Computed values

Q: What does PET-OMat-S+D3(BJ) (machine-learned potential) give for tetragonal gallium aluminum nitride GaAl<sub>2</sub>N<sub>3</sub> (I-4m2, tetragonal) (uniaxially strained by -1.5% along [001])?
A: The strain energy is 1.394 meV/atom and the uniaxial stress (tension positive) is -2.769 GPa.

Q: What does rev-vdW-DF2 give for 3R-WS2 (R3m) (+1.5% shear strain between [1-100] and [11-20])?
A: The strain energy is 1.195 meV/atom and the shearing stress (τ) is 1.423 GPa.